ordered Mg0.25Hg0.75Te (space group No. 215) | AM05 | enthalpy of formation -0.33 eV per atom
Mg6NiPtPd4 (space group No. 139) | MACE-MPA-0 (machine-learned potential) (remark: doubtful: it relaxed to a cell whose proportions differ from the given one's by over 8%) | enthalpy of formation -0.67 eV per atom
PbGe3 (space group No. 63) | HSE06 (remark: doubtful: it includes the strain energy of another functional's geometry) | enthalpy of formation 0.17 eV per atom
Y3Cu2PdIn3 (space group P-62m) | r2SCAN | enthalpy of formation -0.63 eV per atom
Cu2TlAlSeS3 (space group No. 1) | r2SCAN | enthalpy of formation -0.61 eV per atom
TaRh2Ru (space group No. 123) | rSCAN (remark: doubtful: it includes the strain energy of another functional's geometry) | enthalpy of formation -0.49 eV per atom
Ta2Ti2CN3 (space group No. 6) | LDA (remark: doubtful: it includes the strain energy of another functional's geometry) | enthalpy of formation -1.33 eV per atom
LiSnAs (space group No. 156) | r2SCAN (remark: doubtful: it includes the strain energy of another functional's geometry) | enthalpy of formation -0.37 eV per atom
NiGaP (space group No. 216) | PBEsol | enthalpy of formation -0.36 eV per atom
Ta3Ru4Cu (space group No. 47) | r2SCAN+SOC | enthalpy of formation -0.36 eV per atom
Zr4C2SbP (space group P-6m2) | r2SCAN-L | enthalpy of formation -1.05 eV per atom
HfMoGaC (space group No. 164) | revTPSS (remark: doubtful: it includes the strain energy of another functional's geometry) | enthalpy of formation -0.55 eV per atom
In5NAs4 (space group No. 44) | SCAN+rVV10 | enthalpy of formation -0.18 eV per atom
ScAlF6 (space group No. 225) | PET-MAD-S 1.6 (machine-learned potential) | enthalpy of formation -4.08 eV per atom
SrLaFe (space group No. 63) | PBEsol | enthalpy of formation 0.13 eV per atom
Ti8CN (space group No. 225) | LDA (remark: doubtful: it includes the strain energy of another functional's geometry) | enthalpy of formation -0.59 eV per atom
Ti2TeSe5 (space group Pm) | HSE06+D3(BJ) | enthalpy of formation -0.91 eV per atom
BeZn3S3Se (space group R3m) | PBEsol | enthalpy of formation -0.83 eV per atom
BaSrSi (space group No. 216) | PET-OMAD-S (machine-learned potential) | enthalpy of formation -0.34 eV per atom
PdPtF6 (space group No. 148) | r2SCAN+rVV10+SOC | enthalpy of formation -1.43 eV per atom
ordered SbSeBr0.75Cl0.25 (space group No. 8) | r2SCAN+D3(BJ)-ATM | enthalpy of formation -0.55 eV per atom
ordered Ga1.75Al0.25NP (space group No. 156) | LDA (remark: doubtful: it includes the strain energy of another functional's geometry) | enthalpy of formation -0.44 eV per atom
Zr3C (space group No. 71) | PBEsol | enthalpy of formation -0.44 eV per atom
LiLaS2 (space group No. 166) | PBEsol | enthalpy of formation -1.86 eV per atom